r2SCAN+U gives Sr2Co2O5 (Pm) a mean Bader basin volume (Sr) of 15.8 Å³, a mean Bader basin volume (Co) of 9.4 Å³ and a mean Bader basin volume (O) of 13.8 Å³.
r²SCAN predicts that LaFe6Si6 (P6/mmm) has a nearest neighbours (Si–Si) of 2.32 Å, a nearest neighbours (Fe–Si) of 2.44 Å and a nearest neighbours (La–Si) of 2.85 Å.
r2SCAN+rVV10 gives GdAsTe (No. 62) a gap slope with pressure of -0.5 meV/GPa, a theoretical gap slope with log volume of 0.03 eV, a theoretical least direct gap slope with log volume of -0.40 eV, a log moment slope with log volume of 0.02 and a hydrostatic bulk modulus of 69.7 GPa.
r²SCAN gives ZnPtSbO6 (No. 163) a Curie temperature of 121 K, a mean field temperature of 174 K, a Curie Weiss temperature of 174 K and a magnon bandwidth of 140 meV.
r²SCAN gives Ca3ZnO4 (No. 65) a distance to the next valence band of 0.00 eV.
r²SCAN predicts that MgHf5Rh6 (No. 71) has an absorption of a small sphere in water (400 to 700 nm) of 17 μm²/μm³ and an absorption of a small sphere in water (700 to 1350 nm) of 7.4 μm²/μm³.
r²SCAN gives MnPd4Sb (No. 12) a nearest neighbours (Mn–Pd) of 2.72 Å and a nearest neighbours (Pd–Sb) of 2.72 Å.
r²SCAN predicts that Sr2Al7Sn (P-4m2) has a volume of 23.4 Å³/atom.